Within HSEsol, Y4SnPTe2 [Imma] (C2/m order with 46% unlike pairs) is found to have a theoretical bandgap of 0.00 eV.
Within PBEsol, Fe7Ni3 [C2/m] is found to have a DOS near EF (about ±0.2 eV) of 1.201 states/eV per atom, a spin polarisation in the vicinity of the Fermi level of -7.11 %, a VRH shear modulus G of 65.79 GPa, a Young's modulus (Voigt–Reuss–Hill average) of 168.3 GPa, a maximum atom-resolved spin moment of 2.327 μB and a VRH Poisson's ratio of 0.279.
Within r2SCAN, Cs2SnCl2At2 [I4/mmm] (at 2 GPa) is found to have a volume of 39.8 Å3/atom.
Within r2SCAN, Co2Pt4AuNi [P4mm] is found to have a magnetic moment of 0.81 μ_B/atom.
Sc3Hf2ZrRu3Ir3 [Imm2] (-2.25% biaxial strain in the (010) plane) was studied in r2SCAN, where its longest Sc bond length in the first coordination shell equals 2.821 Å and its (010) out-of-plane strain equals 1.865 %.
Ta4RhFe3 [P4/mmm] was studied in PET-OMat-S (machine-learned potential) (remark: without LO-TO splitting), where its highest-frequency Γ mode without LO–TO splitting equals 204 1/cm.
rutile PbO2 (+2% biaxial strain in the (001) plane) was studied in CHGNet 0.3.0 (machine-learned potential), where its elastic strain energy equals 4.170 meV/atom and its mean biaxial stress (tension positive) equals 1.836 GPa.
Within GAM, Ba2RuHgN [P4/mmm] is found to have a single-crystal elastic constant C33 of 196.6 GPa, a single-crystal elastic constant C44 of 21.21 GPa, a VRH Poisson's ratio of 0.275, a speed of sound (longitudinal, polycrystalline) of 3.355 km/s, a polycrystalline shear wave velocity of 1.868 km/s and a Debye temperature from elastic constants of 204.3 K.
Fr2CuF5 [P4/mmm] was studied in N12-SX, where its maximum atom-resolved spin moment equals 1.265 μB.
Within PBEsol, Pd3Al2Sn3 [R-3m] (on the lattice of Pd3In2Sn3) is found to have a DOS near EF (about ±0.2 eV) of 0.390 states/eV per atom.
Within PET-OMat-S (machine-learned potential), Mn3SiTe4 [I-42m] (remark: not the ground state; without LO-TO splitting) is found to have a highest-frequency Γ mode without LO–TO splitting of 251 1/cm.
Within PBEsol, ordered Hg0.6Zn0.4Te [Cm] is found to have a theoretical bandgap of 0.00 eV.
Within SevenNet-0 (machine-learned potential), BaMg2P2O8 [P-3] is found to have a VRH shear modulus G of 24.18 GPa, a Young's modulus (Voigt–Reuss–Hill average) of 64.55 GPa, a single-crystal elastic constant C11 of 104.2 GPa, a single-crystal elastic constant C12 of 50.35 GPa, a single-crystal elastic constant C13 of 45.95 GPa and a single-crystal elastic constant C33 of 94.32 GPa.
Mn4FeRu3Ni4In4 [P-43m] was studied in BEEF-vdW, where its magnetic moment equals 1.08 μ_B/atom.
Within PBEsol, a 2D form of SnSe is found to have a theoretical direct band gap of 0.654 eV.
K2MnBr4 [I4/mmm] (on the lattice of Rb2MnBr4) was studied in PBEsol, where its bulk modulus B equals 14 GPa.